First-principles data

At the DFT-PBEsol level, ScNi3B2 (P6/mmm) shows a volume per atom of 10.2 Å3/atom.

At the DFT-HSE06 level, HfZrZnAg (P4mm) shows an electronic density of states near the Fermi level (within about 0.2 eV) of 0.267 states/eV per atom and a mean magnitude of the group velocity on the Fermi surface of 5.933 10⁵ m/s.

At the DFT-r2SCAN level, FrCs2K3Br6 (C2/m, #12) shows an average nearest-neighbor distance around Fr (CN = 6) of 3.663 Å and an average nearest-neighbor distance around Cs (CN = 6) of 3.625 Å.

At the DFT-r2SCAN level, Pt4GeSi (P4/mmm, #123) shows a frequency of the lowest Γ-point optical mode (negative values denote imaginary frequencies) of 73.20 cm⁻¹.

At the vdW-DF-C09 level, Zr2Ti2PbSb (I4mm, #107) shows an electronic density of states near the Fermi level (within about 0.2 eV) of 0.880 states/eV per atom.

According to DFT-PBEsol, Hf2ZrNi (P4/mmm, #123) has a direction-averaged resistivity scaling figure of merit (ρ0λ) of 11.68 10⁻¹⁶ Ω m², an in-plane ρ0 × λ (⊥ c) of 12.19 10⁻¹⁶ Ω m², a product of resistivity and electron mean free path along the c direction of 10.77 10⁻¹⁶ Ω m², an isotropic Poisson ratio (VRH) of 0.311, a speed of sound (longitudinal, polycrystalline) of 4.209 km/s and a transverse acoustic velocity vT in polycrystalline form of 2.206 km/s.

At the DFT-r2SCAN level, LaWO4 (Cmmm) (on the lattice of ScWO4) shows a frequency of the lowest Γ-point optical mode (negative values denote imaginary frequencies) of -286.5 cm⁻¹.

At the DFT-r2SCAN level, Na2CdZn3AlGaTe8 (P1, #1) (remark: without LO-TO splitting) shows a highest Γ-point phonon frequency of 313 cm⁻¹.

At the DFT (LDA) level, Ca2SeH2 (I4/mmm, #139) shows a C13 of 27.93 GPa, a C33 of 94.09 GPa, a C44 of 27.37 GPa, an isotropic Poisson ratio (VRH) of 0.247, a speed of sound (longitudinal, polycrystalline) of 5.495 km/s and a transverse acoustic velocity vT in polycrystalline form of 3.186 km/s.

According to DFT-r2SCAN, Zr3CdC (Pm-3m) has an electronic density of states near the Fermi level (within about 0.2 eV) of 0.504 states/eV per atom, a free-carrier plasma energy averaged over all directions of 3.724 eV and a direction-averaged resistivity scaling figure of merit (ρ0λ) of 16.24 10⁻¹⁶ Ω m².

According to DFT (LDA), MgLi2SiTe4 (I-42m, #121) (uniaxial strain ∥ [100]: +1%) has a calculated band gap Eg of 1.44 eV.

According to rVV10, Hf3S4Te2 (P3m1, #156) has an electronic density of states near the Fermi level (within about 0.2 eV) of 0.262 states/eV per atom, a Voigt–Reuss–Hill shear modulus of 20.76 GPa, a Hill Young's modulus EH of 51.67 GPa, a C11 of 100.9 GPa, a C12 of 19.96 GPa and a C13 of 12.39 GPa.